First-principles data

VIr3 [Pm-3m, cubic], P = 6 GPa by GGA-PBEsol (remark: without LO-TO splitting) → maximum zone-center phonon frequency (no LO-TO splitting) 193 cm^-1